WC gives SnTaS₂ in P6₃/mmc, No. 194 a density of states within about 0.2 eV of the Fermi level of 0.292 states/eV per atom.